DFT results

Compound; Space group; Theory; Remark; E_f [eV/atom]
ZrTi5; Cmmm, no. 65; SevenNet-0 (machine-learned potential); doubtful: it relaxed to a cell whose proportions differ from the given one's by over 8%; 0.01